{"compound": "Cu3Ba4O6Se", "space_group": "No. 229", "system": "Se_Cu×, 28-atom cell, μ_i = μ_i(pure element)", "method": "HSE06", "remark": "doubtful: it includes the strain energy of another functional's geometry", "formation energy [eV]": 0.76}
{"compound": "Ti6N", "space_group": "No. 12", "system": "W_Ti, 1 out of 24", "method": "PBEsol", "density of states within about 0.4 eV of the Fermi level [states/eV per atom]": 0.956}
{"compound": "Cr3Cu2SbSe8", "space_group": "No. 166", "system": "V_Se× (next to 2 Cr, 1 Cu and 1 Sb), 28-atom host supercell", "method": "HSEsol", "net spin moment of the cell [μB]": 17.69, "largest spin moment on one atom [μB]": 3.216}
{"compound": "AlCuBaSi2", "space_group": "No. 119", "system": "Zn_Si, 1 out of 10", "method": "optB88-vdW", "substitution energy [eV]": -0.21}
{"compound": "Co2PtNi8", "space_group": "C2/m", "method": "PET-OMat-S (machine-learned potential)", "volume [Å³ per atom]": 11.3}
{"compound": "Sc4C3", "space_group": "No. 220", "system": "Nb_Sc, 1 out of 16", "method": "r2SCAN", "lattice constant a [Å]": 7.193, "mean distance from the doped site to its 3 nearest neighbours [Å]": 2.153, "change in volume per atom [%]": -1.081}
{"compound": "Zr2V3Al", "space_group": "R-3m", "method": "HSE06", "density of states within about 0.4 eV of the Fermi level [states/eV per atom]": 1.165}
{"compound": "Ta7Mo", "space_group": "I4/mmm", "system": "(100) surface, 11.5 Å film", "method": "HSE06", "work function [eV]": 4.90}
{"compound": "Rh2BaSb(11-20)", "space_group": "No. 166", "system": "6.7 Å thick film", "method": "PBEsol", "surface energy [J/m²]": 1.08}
{"compound": "ordered Ga0.5Al0.5Bi(110)", "space_group": "No. 122", "system": "4.5 Å thick film", "method": "HSE12", "calculated band gap [eV]": 1.54}
{"compound": "AlPtSr2", "space_group": "No. 160", "system": "V_Al×, 28-atom host supercell", "method": "r2SCAN", "density of states within about 0.4 eV of the Fermi level [states/eV per atom]": 0.708}
{"compound": "ordered Ga0.5Al0.5Sb", "space_group": "No. 21", "system": "Ga_i×, 24-atom cell, μ_i = μ_i(pure element)", "method": "MACE-MPA-0+D3(BJ) (machine-learned potential)", "formation energy [eV]": 1.14}
{"compound": "ZnSr(001)", "space_group": "No. 62", "system": "9.3 Å thick film", "method": "HSE06", "density of states within about 0.2 eV of the Fermi level [states/eV per atom]": 0.695}
{"compound": "Tl2Te3", "space_group": "No. 12", "system": "Se_Te (4-fold site), 1 out of 18", "method": "optB88-vdW", "remark": "doubtful: it includes the strain energy of another functional's geometry", "substitution energy [eV]": 0.14}
{"compound": "CsYIn2Br6", "space_group": "R3", "system": "neutral In interstitial, 30-atom cell, from the pure elements", "method": "r2SCAN", "formation energy [eV]": 1.84}
{"compound": "Pb2Ti6O", "space_group": "No. 164", "method": "LDA", "remark": "doubtful: it includes the strain energy of another functional's geometry", "formation energy [eV per atom]": -0.83}